Computed values

Cu2GeTe3 (Imm2, orthorhombic), neutral Te vacancy, Wyckoff position 2b (0, 0.5, 0.24), in the Te-rich limit by r²SCAN+rVV10 → defect formation enthalpy ΔH_f 1.54 eV
Cd(HF)(AsF6)2 (P21/c), F vacancy by DD-RSH-CAM (remark: From another starting structure this defect rearranged the whole cell, so a lower form exists, its energies are upper limits, and its levels may be wrong) → ε(+/0) − E_v 8.21 eV, E_c − ε(+/0) 3.87 eV, ε(0/-) − E_v 8.58 eV, E_c − ε(0/-) 3.50 eV
BaCu(SeO3)2 (Pmn21, orthorhombic), (100) surface plane, Se termination above O, from the bulk band edges by hybrid DFT (HSE06) → ionization energy 6.19 eV
monoclinic ZrO2 (P21/c, monoclinic), substitutional Ge impurity at the Zr site by hybrid DFT (HSE06) → ε(2+/0) − E_v 0.99 eV, E_c − ε(2+/0) 4.27 eV, ε(0/2-) − E_v 3.72 eV, E_c − ε(0/2-) 1.53 eV
FeV2S4 (C2/m), (110) surface, ending in S over V by DFT (r2SCAN) → workfunction 5.26 eV
zinc-blende InP (F-43m), S on P's site by hybrid DFT (HSE06) (remark: further charges may be stable) → E_c − ε(+/0) 0.00 eV [lab value: InP (F-43m): defect level below the conduction band = 7 meV (for S, donor)]
Mg2InPN4 (Pmn21), (230) surface, ending in MgIn (out of Mg4In2P2N4) over N, N, Mg3InP2N4 (out of Mg4In2P2N4) and N, from the bulk band edges by DFT (r2SCAN) → ionization energy 4.47 eV
BaFeN2 (Cmce, orthorhombic), (010) surface plane, Fe termination above 2 N, from the bulk band edges by DFT (r2SCAN) → ionization energy 4.06 eV